{"compound": "Si3GeSn2", "space_group": "P3m1", "system": "(11-20) surface, 4.2 Å film, hydrogen-capped", "method": "revPBE", "remark": "doubtful: it includes the strain energy of another functional's geometry", "surface energy γ relative to the bulk crystal and gas-phase H₂ [J/m^2]": 0.192}
{"compound": "ordered YAl₀.₅In₀.₅N₂", "space_group": "Pmm2", "method": "DFT (PBE)", "remark": "doubtful: it includes the strain energy of another functional's geometry", "enthalpy of mixing ΔH_mix from the Pmmm end members Y₃InN₄ and Al₃InN₄ [meV/atom]": 99.39}